DFT results

compound & space group & case & method & remark & a_iso(¹⁷O) [MHz] & axial component of the ¹⁷O hyperfine tensor, (A∥ − A_iso)/2 [MHz] & electric quadrupole interaction constant eQV_zz/h of O-17 [MHz] & Voronoi atomic spin population ρ [electrons] \\
\hline
monoclinic ZrO2 & P2_1/c & complex formed by a missing O atom and a Ge-for-Zr substitution, charge +1, spin 1/2, on the O site with 3 Zr at a mean 2.09 Å, about C1 symmetry, nucleus: O with 3 Zr at 2.04 to 2.21 Å, 2.81 Å from the atom with the most spin & PBEsol on HSE06 geometries & this charge is never the stable one & -25.9 & -7.77 & 1.04 & 0.067 \\